First-principles data

homogeneous gas reaction CrO2Cl2 + NH3 → Cr(NH2O)(OH)Cl2 (addition route) | ωB97X-D3(BJ) | Hirshfeld charge on Cr in the product 0.60 e | Hirshfeld charge on N in the product -0.09 e